DFT results

According to DFT (PBEsol), HfMoGe [Pnma] (+1% uniaxial strain along [010]) has an electronic density of states near the Fermi level (within about 0.4 eV) of 0.460 states/eV per atom, an energy difference ΔE with respect to the unstrained lattice of 0.725 meV/atom and a uniaxial stress (tension positive) of 1.405 GPa.
According to LC-ωPBE, NaLi₂MoF₆ [No. 148] (uniaxial [0001] strain of +3%) has a calculated energy band gap of 10.57 eV.
At the rVV10 level, SnGe₃S₄ [No. 6] shows an E_f of -0.47 eV atom⁻¹.
At the DFT (PBEsol) level, Ge₄SSeTe₂ [No. 160] (under 3 GPa) shows a lowest ω_opt(Γ) (< 0 if imaginary) of 23.57 1/cm.